We ran PBEsol on SmMnSi in P4/nmm and found that its ΔH$_{f}$ is -0.47 eV/atom.
We ran optB88-vdW on TaNb$_{6}$ in I4/mmm and found that its density of states within about 0.2 eV of the Fermi energy is 1.556 states/eV per atom.
When Fe$_{3}$PtSi$_{4}$ in R3 is calculated with HSE06, the ΔH$_{f}$ is -0.17 eV/atom.
When Mg$_{2}$SnS$_{4}$ in I$\bar{4}$2m is calculated with PBEsol, the ΔH$_{f}$ is -0.94 eV/atom.